DFT results

orthorhombic TiNbSi<sub>4</sub> (space group #38) | DFT (PBEsol) | cell volume per atom 14 Å³/atom